Simulation summary

Within r2SCAN with HSE06 band edges, a Zr dopant on a Lu site (Zr_Lu) in tetragonal scheelite NbLuO4 (remark: further charges may be stable) is found to have an emission FWHM at 300 K for hole capture in charge state 0 of 0.63 eV.